DFT results

[r2SCAN meta-GGA] orthorhombic FePt2Ni5 [Cmmm], neutral oxygen in an interstitial position, 32-atom supercell (remark: doubtful): net spin moment of the cell = 32.15 μB
[DFT (PBEsol)] Pd2Ga2Al [P-3m1], (10-10) surface, 11.0 Å film: density of states within about 0.2 eV of the Fermi level = 0.395 states/eV per atom
[HSE06 hybrid DFT] rhombohedral LaPdAg2In4 [R-3m], neutral vacancy on the palladium sublattice, vs. pure elements, 32 atoms/cell (remark: doubtful: it includes the strain energy of another functional's geometry): defect formation energy = 1.52 eV
[r2SCAN meta-GGA] rhombohedral RbZn2BO3Br2 [R32], neutral vacancy on the boron sublattice, vs. pure elements, 36 atoms/cell: defect formation energy = 11.12 eV
[DFT (PBEsol)] tetragonal Fe5CoPd2Ni2 [P4/mmm]: lattice constant a = 2.597 Å, lattice constant c = 17.49 Å
[r2SCAN meta-GGA] trigonal InAl5N3P3 [P3m1], neutral vacancy on the phosphorus sublattice (next to 1 Al and 3 In), vs. pure elements, 48 atoms/cell: defect formation energy = -0.64 eV
[HSE06 hybrid DFT] monoclinic Sr2GeO4 [P2_1/c], indium replacing strontium (8-fold site), sublattice concentration 1/8: lattice constant a = 5.888 Å, lattice constant b = 7.225 Å, lattice constant c = 11.19 Å, mean distance from the doped site to its 8 nearest neighbours = 2.676 Å, change in volume per atom = 1.028 %
[HSE06 hybrid DFT] orthorhombic SrSc2TiO6 [Pmn2_1], neutral hydrogen in an interstitial position, vs. pure elements, 40 atoms/cell: defect formation energy = 0.79 eV
[DFT (PBEsol)] monoclinic Ga8Al3 [C2/m], (100) face, film thickness 12.8 Å: work function = 4.34 eV
[r2SCAN meta-GGA] AgCu3 [P4/mmm], neutral Cu vacancy (next to 4 Ag and 8 Cu), 32-atom cell, Cu-rich: defect formation energy = 0.85 eV
[HSE06 hybrid DFT] FrScSe2 [P63/mmc], (11-20) surface, 4.0 Å film: mean distance to the nearest neighbour = 2.882 Å, distance between the film's outermost nuclei = 3.085 Å, shortest distance between two atoms = 2.588 Å
[DFT (PBEsol)] monoclinic CdHgZnSe3 [Cm], (010) face, film thickness 6.3 Å: electron affinity = 4.24 eV
[r2SCAN meta-GGA] orthorhombic Mg2AuAl [Fmmm]: density of states within about 0.4 eV of the Fermi level = 0.315 states/eV per atom, energy of mixing from Mg3Al and Au3Al in the I4/mmm structure = -251.4 meV/atom
[DFT-LDA] Pd4NiIn5 [P4/mmm], (110) surface, 9.1 Å film (remark: doubtful: it includes the strain energy of another functional's geometry): surface energy = 1.20 J/m2
[DFT (PBEsol)] RbScO2, thin film exposing the (110) face, film thickness ~10 Å, plane indexed on the ordered lattice: electron affinity = 1.53 eV
[AM05] CoPdNi4 [P3m1]: density of states within about 0.2 eV of the Fermi level = 1.433 states/eV per atom, spin polarisation near the Fermi level = -74.88 %, largest spin moment on one atom = 1.689 μB